[LDA] Sr2PbGeO4 (Pmm2) (remark: doubtful: it includes the strain energy of another functional's geometry): ΔH_mix relative to SrGeO2 (Pmmn) and SrPbO2 (Pmmn) = 0.365 meV/atom